DFT results

crystal & space group & system & method & result \\
\hline
monoclinic H4CdZnO4 & P2/m & two-dimensional crystal, thickness of 2 layers & r2SCAN+D3(BJ) & vertical distance between the top and bottom atoms 8.713 Å; mean layer spacing 4.576 Å \\
Hf2ZrSTeSe4 & Cm & - & HSE03 & calculated E_g 0.50 eV \\